Calculated properties

## Ga2AlB2As5 in R3m
r²SCAN results
hole mass (harmonic mean over directions): 0.188 m_e